Calculated properties

Formula	Theory	Remark	Length of the breaking Ni-C bond in the transition state [Å]	d<sub>TS</sub>(C-H), forming bond [Å]	Absolute value of the transition-state imaginary frequency, frozen slab [cm-1]	Transition-state net Bader charge of the adsorbate [e]	ΔZPE‡ (forward) [eV]
Ni(CH<sub>2</sub>CHCH<sub>2</sub>)<sub>2</sub>* + H* → Ni(CH<sub>2</sub>CHCH<sub>2</sub>)* + CH<sub>3</sub>CHCH<sub>2</sub>* on δ-Ni<sub>2</sub>Si(100) (Ni termination, b < a < c)	rev-vdW-DF2	the barrier may be far too high, as the path may not begin at the reactant's lowest pose	2.14	1.65	823	-0.44	-0.01